First-principles data

At the HSE06 level, the (Va_{Ga} + Sn_{Ga}) complex in zinc-blende gallium arsenide (charge -1, spin 1/2, about C1 symmetry, nucleus: As with 4 Ga at 2.45 to 2.48 Å, 4.09 Å from the atom with the most spin) (remark: probably depends on the cell's size; sensitive to the k-mesh; the isotropic part lacks core polarization; in a test radical the isotropic part was over 25% off the all-electron value) shows a ⁷⁵As A-tensor principal value closest to zero of -0.12 MHz, an intermediate-magnitude principal value of the ⁷⁵As hyperfine tensor of -0.98 MHz and a largest-magnitude principal value of the ⁷⁵As hyperfine tensor of 54.4 MHz.